When germanium-site indium in GeAs (#15) is calculated with r2SCAN+rVV10, against HSE06's band edges, the indium acceptor depth relative to the valence band edge is 0.17 eV and the deepest defect energy level (above the VBM or below the CBM, whichever is closer) is 0.17 eV.